DFT (PBEsol) predicts that YSrO2Br [I4mm, tetragonal] has a volume of 20.5 Å³/atom. PET-OMat-S (machine-learned potential) predicts that Ba2Sr2SeSTe2 [Pm] (2 + 2 superlattice) has a volume of 37.0 Å³/atom. DFT (PBEsol) predicts that Zr2Al [Cmcm] has a volume of 20.0 Å³/atom. DFT (r2SCAN) predicts that InCdPt10 [Cmmm, orthorhombic] (1/1 SL) has a volume of 15.9 Å³/atom.